Within r2SCAN+U, Bi3MnO7 (Pm) is found to have a distance between the nearest manganese and oxygen atoms of 1.89 Å and a distance between the nearest bismuth and oxygen atoms of 2.04 Å.